ordered Sr₀.₅Ca₀.₅AgF₄ in I422 by SevenNet-l3i5 (machine-learned potential) -> shear modulus (Hill average) 24.07 GPa, Young's modulus (Hill average) 63.87 GPa, highest zone-centre vibration of the computed cell 386.9 cm⁻¹, energy of mixing from CaAgF4 and SrAgF4 in the I4/mcm structure 2.150 meV/atom, Poisson's ratio (Hill average) 0.327, longitudinal speed of sound in a polycrystal 4.555 km/s
Ti₃Ru₃Ir₂PtSn₃ in Imm2 by MACE-MPA-0 (machine-learned potential) -> shear modulus (Hill average) 86.54 GPa, Young's modulus (Hill average) 229.1 GPa, highest zone-centre vibration of the computed cell 252.1 cm⁻¹, energy of mixing from TiRuIrSn and TiRuPtSn in the I-4m2 structure -4.201 meV/atom, Poisson's ratio (Hill average) 0.324, longitudinal speed of sound in a polycrystal 5.231 km/s
RuRhNi₂Cu₈ in I4/mmm by PET-OMat-S (machine-learned potential) -> shear modulus (Hill average) 57.71 GPa, Young's modulus (Hill average) 155.5 GPa, highest zone-centre vibration of the computed cell 264.2 cm⁻¹, energy of mixing from RhNiCu4 and RuNiCu4 in the P4/mmm structure 11.46 meV/atom, Poisson's ratio (Hill average) 0.347, longitudinal speed of sound in a polycrystal 5.091 km/s
Zn₂CdO₃ in Cmc2₁ by PBEsol -> shear modulus (Hill average) 30.62 GPa, Young's modulus (Hill average) 85.20 GPa, energy of mixing from ZnO and CdO in the P63mc structure -0.404 meV/atom, Poisson's ratio (Hill average) 0.392, longitudinal speed of sound in a polycrystal 5.269 km/s, transverse speed of sound in a polycrystal 2.225 km/s
ZnBi₂F₈ in C2/m by PET-MAD-S 1.6 (machine-learned potential) -> shear modulus (Hill average) 28.09 GPa, Young's modulus (Hill average) 74.69 GPa, Poisson's ratio (Hill average) 0.330, longitudinal speed of sound in a polycrystal 4.071 km/s, transverse speed of sound in a polycrystal 2.052 km/s, elastic Debye temperature 281.7 K
AsP3 in R3 by PBEsol -> shear modulus (Hill average) 20.49 GPa, Young's modulus (Hill average) 52.94 GPa, elastic constant C11 82.49 GPa, elastic constant C12 32.82 GPa, elastic constant C13 34.59 GPa, elastic constant C33 40.43 GPa
Ca6TiO8 in Fm-3m by PBEsol -> shear modulus (Hill average) 75.97 GPa, Young's modulus (Hill average) 186.4 GPa, elastic constant C11 219.8 GPa, elastic constant C12 60.62 GPa
K₂CdSnS₄ in C2 by MACE-MPA-0 (machine-learned potential) -> shear modulus (Hill average) 9.46 GPa, Young's modulus (Hill average) 24.85 GPa, Poisson's ratio (Hill average) 0.314, longitudinal speed of sound in a polycrystal 3.387 km/s, transverse speed of sound in a polycrystal 1.764 km/s, elastic Debye temperature 189.4 K
Na₆TeSeH₂ in Fm-3m by MACE-MPA-0 (machine-learned potential) -> shear modulus (Hill average) 19.06 GPa, Young's modulus (Hill average) 45.09 GPa, highest zone-centre vibration of the computed cell 762.5 cm⁻¹, energy of mixing from Na3TeH and Na3SeH in the Pm-3m structure 10.01 meV/atom, Poisson's ratio (Hill average) 0.183, longitudinal speed of sound in a polycrystal 4.155 km/s
CsRbPdH2 in Cmcm by PBEsol -> shear modulus (Hill average) 6.35 GPa, Young's modulus (Hill average) 16.76 GPa, highest zone-centre vibration of the computed cell 1698 cm⁻¹, energy of mixing from Cs2PdH2 and Rb2PdH2 in the I4/mmm structure 4.760 meV/atom, Poisson's ratio (Hill average) 0.319, longitudinal speed of sound in a polycrystal 2.313 km/s
ordered FeAsTe₀.₂₅Se₀.₇₅ in P1 by PET-OMat-S (machine-learned potential) -> shear modulus (Hill average) 86.80 GPa, Young's modulus (Hill average) 213.9 GPa, highest zone-centre vibration of the computed cell 357.5 cm⁻¹, energy of mixing from FeAsTe and FeAsSe in the P21/c structure 15.52 meV/atom, Poisson's ratio (Hill average) 0.232, longitudinal speed of sound in a polycrystal 5.794 km/s
YbScBi₄O₈I₂ in I4/mmm by MACE-MPA-0 (machine-learned potential) -> shear modulus (Hill average) 28.47 GPa, Young's modulus (Hill average) 74.58 GPa, highest zone-centre vibration of the computed cell 551.9 cm⁻¹, energy of mixing from YbBi2O4I and ScBi2O4I in the P4/mmm structure -24.05 meV/atom, Poisson's ratio (Hill average) 0.310, longitudinal speed of sound in a polycrystal 3.583 km/s
ordered CdSn₀.₅Ge₀.₅PAs in C2 by MACE-MPA-0 (machine-learned potential) -> shear modulus (Hill average) 18.97 GPa, Young's modulus (Hill average) 51.34 GPa, highest zone-centre vibration of the computed cell 303.9 cm⁻¹, energy of mixing from CdSnPAs and CdGePAs in the I212121 structure -0.005 meV/atom, Poisson's ratio (Hill average) 0.353, longitudinal speed of sound in a polycrystal 4.094 km/s
MgBeSi₂As₃P in P1 by PET-OMAD-S (machine-learned potential) -> shear modulus (Hill average) 37.73 GPa, Young's modulus (Hill average) 96.38 GPa, highest zone-centre vibration of the computed cell 510.4 cm⁻¹, energy of mixing from MgBeSi2As4 and MgBeSi2P4 in the I-4 structure 1.744 meV/atom, Poisson's ratio (Hill average) 0.277, longitudinal speed of sound in a polycrystal 5.901 km/s
AgBGeO₄ in I-4 by MACE-MPA-0+D3(BJ) (machine-learned potential) -> shear modulus (Hill average) 32.01 GPa, Young's modulus (Hill average) 87.90 GPa, elastic constant C11 182.7 GPa, elastic constant C12 84.23 GPa, elastic constant C13 94.11 GPa, elastic constant C33 135.6 GPa
YLuSb₂O₈ in C2 by SevenNet-0 (machine-learned potential) -> shear modulus (Hill average) 72.99 GPa, Young's modulus (Hill average) 187.4 GPa, highest zone-centre vibration of the computed cell 700.7 cm⁻¹, Poisson's ratio (Hill average) 0.284, longitudinal speed of sound in a polycrystal 5.872 km/s, transverse speed of sound in a polycrystal 3.227 km/s